At the r²SCAN level, SrCaVTaO6 in Pmmm (remark: doubtful: it includes the strain energy of another functional's geometry) shows a formation energy of -3.17 eV per atom. According to GGA-PBE, a (0001) film of CdSnO3 (about 15 Å thick (on the ordered crystal's own axes), with Sr for the outermost Cd) has a theoretical E_gap of 1.80 eV. At the PBE+D3(BJ) level, an ultrathin sheet of rhombohedral InGaSeTe in R3m, rhombohedral (3-layer-thick film) (remark: doubtful) shows a VBM depth below vacuum of 5.22 eV. At the GGA-PBE level, the V_As^× defect (site 4 of 4) in monoclinic In5NAs4 in Cm, monoclinic (30-atom cell, chemical potentials of the pure elements) shows an E_form of 1.91 eV. According to GGA-PBEsol, an ultrathin sheet of Ta3PtS8 (remark: doubtful: it includes the strain energy of another functional's geometry) has a formation energy of -0.82 eV per atom. According to GGA-PBEsol, N substituting for O (next to 3 Al and 1 Mg) in MgZnAl4O8 in F-43m (12.5% N) has a total magnetization of the cell of 1 μB. At the GGA-PBE level, the V_O^× defect (site 4 of 5) in monoclinic In2GeSiO7 in Cm, monoclinic (33-atom cell, chemical potentials of the pure elements) (remark: doubtful: it includes the strain energy of another functional's geometry) shows an E_form of 3.19 eV. At the PET-OMat-S (machine-learned potential) level, monoclinic Hf2TiMoC4 in C2/m, monoclinic shows a lowest q = 0 optical phonon frequency ν_opt (minus sign if imaginary) of 129.3 cm^-1. At the PBE+D3 level, the (11-20) surface of Al3PAs2 in P3m1 (4.0 Å film) shows an electron affinity (EA) of 3.51 eV. According to GGA-PBEsol, the (0001) facet of hexagonal SiSn in P-6m2, hexagonal (7.0 Å layer with hydrogen surface passivation) has an electron affinity (EA) of 4.02 eV. According to GGA-PBE, the (100) surface of BaCuRuAs2 in I-4m2 (6.2 Å film) has a theoretical E_gap of 0.00 eV. According to GGA-PBEsol, the V_As^× defect in orthorhombic InAlAsP in Pmm2, orthorhombic (32 atoms/cell) (remark: doubtful) has a total magnetization of the cell of 0.926 μB. According to LDA, the (1 0 0) facet of monoclinic SiGeN2O in P2_1, monoclinic (9.5 Å thick film) has a theoretical E_gap of 3.00 eV. At the GGA-PBEsol level, a neutral Al vacancy in ScAlCTe in R3m (28-atom cell) (remark: doubtful: the moment doesn't fit the electron count, so bands are partly filled on this k-mesh) shows a total magnetization of the cell of 1.284 μB and a largest on-site spin moment of 0.236 μB. At the GGA-PBE level, the (0 1 0) facet of monoclinic Hg2SSe in Cm, monoclinic (6.4 Å thick film) (remark: doubtful: it includes the strain energy of another functional's geometry) shows a surface energy of 0.12 J/m^2. According to GFN1-xTB (tight binding), the Ga_Si defect (site 2 of 6) in monoclinic SiGe in Cm, monoclinic (sublattice concentration 1/18) has a theoretical HOMO-LUMO energy gap ΔE_HL of 0.000 eV. According to rev-vdW-DF2, an ultrathin sheet of hexagonal BP in P-6m2, hexagonal (1-layer-thick film) has an average nearest-neighbour interatomic distance of 1.855 angstrom, a thickness between the outermost atoms of 0.000 angstrom and a lattice constant a of 3.212 angstrom. According to GGA-PBE, the (1 0 0) facet of orthorhombic RuNiSnSi in Pmn2_1, orthorhombic (3.7 Å thick film) has a D(E) averaged from about 0.2 eV below to about 0.2 eV above E_F of 0.601 states/eV per atom. At the PBE+D3(BJ) level, a sheet of NbWMo2S8 in Cm (2 layers) shows a D(E) averaged from about 0.2 eV below to about 0.2 eV above E_F of 0.328 states/eV per atom. According to PW91, the Pb_Zr defect in rock-salt ZrN in Fm-3m, cubic (sublattice concentration 1/16) (remark: doubtful: it includes the strain energy of another functional's geometry) has a ΔE_sub of 6.92 eV. According to PET-OMat-S (machine-learned potential), the B_C defect in rhombohedral FeCSe3 in R-3c, rhombohedral (sublattice concentration 1/6) has a ΔE_sub of -2.01 eV. According to GGA-PBEsol, the (11-20) surface of CoNi2Si6 in P-3m1 (3.8 Å film) has an average nearest-neighbour interatomic distance of 2.281 angstrom, a film thickness (nucleus to nucleus) of 2.051 angstrom and a shortest interatomic distance of 2.263 angstrom. At the PBE0@PBE level, the (0 1 0) facet of orthorhombic LiInSe2 (12.8 Å thick film) shows a theoretical smallest valence-to-conduction band gap at the same k-point of 3.332 eV. Experiment gives bulk LiInSe2 (Pna21) a band gap of 2.86 eV. At the r²SCAN level, the As_Te defect (site 5 of 5) in trigonal Bi2Sb4Te9 in P-3m1, trigonal (with 11.1% arsenic) shows a theoretical largest gap near E_F of 0.241 eV and a theoretical HOMO-LUMO energy gap ΔE_HL of 0.000 eV. According to MS2, monoclinic Bi4Se4IBr3 in Pm, monoclinic (remark: doubtful: it relaxed to a cell whose proportions differ from the given one's by over 8%) has an electron band mass of 0.43 m_e. At the GGA-PBEsol level, tetragonal Ba2CeSnO6 in P4/mmm, tetragonal shows a V/N of 15.6 A^3/atom. At the GGA-PBE level, the V_C^× defect (site 2 of 3) in monoclinic GeSi8C3 in Cm, monoclinic (36 atoms/cell) shows a D(E) averaged from about 0.4 eV below to about 0.4 eV above E_F of 0.180 states/eV per atom. According to LDA, a sheet of 1T-HfS2 in P-3m1 (3 layers) has an electron band mass of 0.42 m_e. According to PBE+D3(BJ), an ultrathin sheet of trigonal In2SeS in P3m1, trigonal (2-layer-thick film) has an electron band mass of 0.20 m_e. According to LDA, the V_O^× defect (next to 2 Sb) in tetragonal Ba2AlSbO6 in P4/mmm, tetragonal (30-atom cell, chemical potentials of the pure elements) (remark: doubtful: it includes the strain energy of another functional's geometry) has an E_form of 3.95 eV. At the MACE-MPA-0 (machine-learned potential) level, orthorhombic CdZnSiO4 in Imma, orthorhombic shows a Debye temperature Θ_D from the average sound velocity of 440.1 K. At the GGA-PBE level, the V_Si^× defect in rhombohedral ZnSiO3 in R32, rhombohedral (40 atoms/cell) (remark: doubtful: the moment doesn't fit the electron count, so bands are partly filled on this k-mesh) shows a theoretical largest gap near E_F of 3.271 eV and a theoretical HOMO-LUMO energy gap ΔE_HL of 0.000 eV.